Calculated properties

compound; symmetry; case; method; energy cost of the most favourable interchange of one magnesium atom and one tin atom [eV]
SnMgK2; P2_1/m; elements: Mg and Sn; DFT (r2SCAN); 1.93